Computed values

## NaCuO in P6_3/mmc
HSE06 results
calculated minimum direct energy gap: 1.72 eV

## FrFeMo2O8 in C2/m
r²SCAN+U results
ρ_calc: 4.26 g/cc
energy relative to competing phases: -14 meV per atom

## YAuSi in P-6m2
r2SCAN results
ρ_calc: 8.36 g/cc
energy relative to competing phases: 8 meV per atom
cohesion energy: 4.98 eV per atom
Fermi-level density of states: 0.48 per eV per atom

## Ba2GaSi3 in R32
r2SCAN results
heat of formation: -0.5 eV per atom

## Nb4Co5Sb5 in I-4
r2SCAN results
heat of formation: -0.4 eV per atom

## Na2ZrWN4 in I-4
r2SCAN results
calculated band gap: 3.0 eV

## BaCoSe2 in C2/c
r²SCAN+rVV10 results
V/N: 27 Å^3/atom

## Pu3Rh9Pb2B4 in P6/mmm
PBE results
ρ_calc: 12.32 g/cc
energy relative to competing phases: 2 meV per atom
cohesion energy: 5.63 eV per atom
Fermi-level density of states: 1.75 per eV per atom

## CaFe11O16 in P1
r²SCAN+U results
heat of formation: -1.8 eV per atom

## Li2CdI4 in R3m
r²SCAN+rVV10 results
calculated band gap: 1.6 eV

## Nb2Ni3Al in P6_3/mmc
r2SCAN results
ρ_calc: 8.06 g/cc
energy relative to competing phases: 7 meV per atom
cohesion energy: 5.44 eV per atom
Fermi-level density of states: 0.94 per eV per atom

## K3ThF7 in P4/mbm
r2SCAN results
ρ_calc: 3.92 g/cc
energy relative to competing phases: 187 meV per atom
cohesion energy: 4.86 eV per atom

## GaSi3P in Cc
r2SCAN results
V/N: 20 Å^3/atom

## GaSi8P in R3m
r2SCAN results
heat of formation: -0.1 eV per atom

## Ruddlesden-Popper Ba2ZrO4, start: r²SCAN
GW (G0W0 from r²SCAN) results
calculated band gap: 5.2 eV

## BaMn3CuP3 in Cmmm
r2SCAN results
ρ_calc: 5.08 g/cc
cohesion energy: 4.00 eV per atom

## NaAlH4 in I-4
PBE results
calculated band gap: 5.4 eV

## Ba2BiF in P4/nmm
r2SCAN results
total magnetic moment per atom: 0.0 Bohr magnetons per atom

## TlCuTiF7 in P-1
r²SCAN+U results
calculated minimum direct energy gap: 1.63 eV

## UNi in P6_3/mmc
r2SCAN results
heat of formation: 0.0 eV per atom

## RaGe3 in R-3m
r2SCAN results
V/N: 28 Å^3/atom

## Na4Pt4CdSn in C2
r2SCAN results
ρ_calc: 8.32 g/cc
cohesion energy: 3.47 eV per atom
Fermi-level density of states: 0.35 per eV per atom

## NbSeI in R3m
r²SCAN+D4 results
ρ_calc: 6.17 g/cc
energy relative to competing phases: -33 meV per atom

## NaEuCl3 in R3c
r²SCAN+rVV10 results
ρ_calc: 3.40 g/cc
energy relative to competing phases: 62 meV per atom
cohesion energy: 3.99 eV per atom